La2Sc2BiSb (space group I4mm) / vdW-DF3-opt2 / N(E) within ~0.2 eV of EF: 1.536 states/eV per atom
Rb2Po3 (space group Cc), neutral Rb vacancy (site 2 of 2), 30-atom cell, Rb-rich / LDA (remark: doubtful: it includes the strain energy of another functional's geometry) / formation energy E_f: 2.6 eV
CuMoO4-III, (001) facet, 11.6 Å thick / HSE06 (remark: not the ground state) / ionisation energy: 8.1 eV
Cs2GeI4 (space group I4/mmm, no. 139), (100) facet, 8.7 Å thick / r²SCAN / calculated direct band gap: 1.171 eV